Computed values

According to HSE06 on r²SCAN geometries, an O atom (bonded to 2 In, 1 Ga and 1 Zn; 3.42 Å from the defect) at interstitial H (charge +1; as a hydroxyl; nearest metals In at 2.6 Å, In at 2.7 Å, Ga at 3.0 Å, Ga at 3.1 Å and Zn at 3.1 Å) in amorphous InGaZnO4 with a low mass density of 5.24 g cm⁻³ (remark: such values missed their lab check; a learned potential made the glass) has a ¹⁷O C_Q of -2.60 MHz.
According to LAK on r²SCAN geometries, an O atom (bonded to 5 In; 2.95 Å from the defect) at an O vacancy (charge 0; the missing O was bonded to 3 In; nearest metals In at 1.5 Å, In at 1.8 Å, In at 3.0 Å, In at 3.6 Å and In at 3.7 Å) in glassy In2O3 (remark: such values missed their lab check; a learned potential made the glass) has a ¹⁷O C_Q of -1.06 MHz.
According to DFT (r2SCAN), an O atom (bonded to 1 In and 3 Zn; 3.11 Å from the defect) at an O vacancy holding one H (charge +1; as H on metal; the missing O was bonded to 3 In; nearest metals In at 2.1 Å, In at 2.2 Å, In at 2.9 Å, In at 3.5 Å and Zn at 3.6 Å) in a-InZnO (In:Zn = 1:5) (remark: such values missed their lab check; a learned potential made the glass) has a ¹⁷O C_Q of 3.46 MHz and an EFG tensor asymmetry of 0.10.
At the HSE06 on r²SCAN geometries level, an O atom (bonded to 2 In, 1 Ga and 1 Zn at 1.88 to 2.34 Å) in amorphous indium gallium zinc oxide with an atomic ratio of In:Ga:Zn = 1:1:4 (defect-free quenched configuration #4) (remark: such values missed their lab check; a learned potential made the glass) shows a ¹⁷O C_Q of 3.00 MHz.
According to DFT (r2SCAN), an O atom (bonded to 3 In and 1 Zn; 3.34 Å from the defect) at an O vacancy (charge 0; the missing O was bonded to 2 In and 1 Zn; nearest metals In at 1.4 Å, In at 2.1 Å, Zn at 2.2 Å, In at 3.2 Å and Zn at 3.3 Å) in amorphous indium gallium zinc oxide with an atomic ratio of In:Ga:Zn = 5:1:3 (remark: such values missed their lab check; a learned potential made the glass) has a ¹⁷O C_Q of 3.23 MHz and an EFG tensor asymmetry of 0.70.
According to LAK on r²SCAN geometries, an O atom (bonded to 2 In and 1 Ga; 3.64 Å from the defect) at an O vacancy holding one H (charge +1; as H on metal; the missing O was bonded to 4 In; nearest metals In at 1.9 Å, In at 2.3 Å, In at 2.3 Å, In at 2.4 Å and In at 3.8 Å) in amorphous indium gallium zinc oxide with an atomic ratio of In:Ga:Zn = 5:1:6 (remark: such values missed their lab check; a learned potential made the glass) has a ¹⁷O C_Q of 3.44 MHz.
According to LAK on r²SCAN geometries, an O atom (bonded to 1 In, 1 Ga and 2 Zn; 3.96 Å from the defect) at interstitial H (charge -1; as H on metal; nearest metals Zn at 1.7 Å, In at 1.9 Å, Zn at 2.8 Å, Zn at 2.9 Å and Zn at 3.2 Å) in amorphous In-Ga-Zn oxide (In:Ga:Zn = 1:3:6) (remark: such values missed their lab check; a learned potential made the glass; usually not the lowest form at this charge) has a ¹⁷O C_Q of -1.57 MHz.
According to HSE06 on r²SCAN geometries, an O atom (bonded to 2 In and 2 Zn at 1.95 to 2.52 Å) in amorphous indium gallium zinc oxide with an atomic ratio of In:Ga:Zn = 4:2:3 (defect-free quenched configuration #4) (remark: such values missed their lab check; a learned potential made the glass) has a ¹⁷O C_Q of 2.68 MHz.
At the HSE06 on r²SCAN geometries level, an O atom (bonded to 2 In and 2 Ga; 2.58 Å from the defect) at interstitial H (charge -1; as H on metal; nearest metals In at 1.8 Å, Ga at 1.8 Å, Zn at 2.8 Å, Ga at 3.0 Å and In at 3.1 Å) in amorphous indium gallium zinc oxide with an atomic ratio of In:Ga:Zn = 2:3:1 (remark: such values missed their lab check; a learned potential made the glass; usually not the lowest form at this charge) shows a ¹⁷O C_Q of 4.87 MHz.
At the DFT (r2SCAN) level, an O atom (neighbours Ga at 1.80 Å (which has 4 O), Zn at 1.94 Å (4 O), In at 2.12 Å (5 O); 2.45 Å from the defect) at interstitial H (charge -1; as H on metal; nearest metals Ga at 1.6 Å, Ga at 2.1 Å, Ga at 3.1 Å, In at 3.2 Å and In at 3.2 Å) in amorphous indium gallium zinc oxide with an atomic ratio of In:Ga:Zn = 3:1:1 (remark: such values missed their lab check; a learned potential made the glass; usually not the lowest form at this charge) shows a ¹⁷O C_Q of 4.07 MHz and an EFG tensor asymmetry of 0.60.
At the HSE06 on r²SCAN geometries level, an O atom (bonded to 1 In and 3 Zn; 3.46 Å from the defect) at an O vacancy holding two H (charge +2; as one H on metal and a hydroxyl; the missing O was bonded to 2 In and 2 Zn; nearest metals Zn at 1.8 Å, In at 2.1 Å, In at 2.4 Å, Zn at 3.0 Å and Ga at 3.4 Å) in amorphous indium gallium zinc oxide with an atomic ratio of In:Ga:Zn = 1:1:2 (remark: such values missed their lab check; a learned potential made the glass) shows a ¹⁷O C_Q of 2.43 MHz.
At the HSE06 on r²SCAN geometries level, an O atom (bonded to 2 In and 3 Zn; 3.37 Å from the defect) at an O vacancy holding two H (charge +2; as one H on metal and a hydroxyl; the missing O was bonded to 2 In and 1 Zn; nearest metals Zn at 1.9 Å, In at 2.0 Å, In at 2.3 Å, In at 3.2 Å and In at 3.4 Å) in a-InZnO (In:Zn = 1:1) (remark: such values missed their lab check; a learned potential made the glass) shows a ¹⁷O C_Q of 1.30 MHz.